First-principles data

| Crystal | Symmetry | System | Theory | Unit-cell parameter a [Å] | Length of lattice vector b [Å] | Lattice constant c [Å] | Density [g cm⁻³] | Mean nearest-neighbour distance [Å] | Distance from scandium to the closest atom in its first coordination shell [Å] |
|---|---|---|---|---|---|---|---|---|---|
| Ga1 N2 Sc1 | Cm | -2.25% (001) biaxial strain | LDA | 11.07 | 3.278 | 7.789 | 5.054 | 1.953 | 2.011 |